First-principles data

Formula & Space group & Case & Method & Result \\
\hline
CdF2 & - & two-dimensional crystal & PBE & lattice parameter a 3.542 Å; distance between the outermost atomic planes 2.002 Å \\
Cs2AgInCl6 double perovskite & Fm-3m, #225 & Zn_In, on 1 of 4 sublattice sites & PBEsol & lattice parameter a 10.32 Å; ⟨d⟩ from the doped site to its 6 NNs 2.501 Å; lattice volume change on a per-atom basis -1.858 % \\